Computed values

ZrRuV (P$\bar{6}$2m) was studied in vdW-DF-C09, where its DOS within ~0.4 eV of E$_F$ equals 1.032 states/eV per atom.
ullmannite-type NiSbSe was studied in WC (remark: doubtful: it includes the strain energy of another functional's geometry), where its E$_{form}$ equals -0.26 eV atom⁻¹.
The (110) surface of ScTaB2 (Pmn21) (8.4 Å film) was studied in rev-vdW-DF2 (remark: doubtful: it includes the strain energy of another functional's geometry), where its surface energy equals 2.92 J/m².
Within DFT-PBE, the (11$\bar{2}$0) face of O3-type sodium ferrite (7.6-Å-thick slab) (remark: not the ground state) is found to have a DOS within ~0.2 eV of E$_F$ of 0.280 states/eV per atom.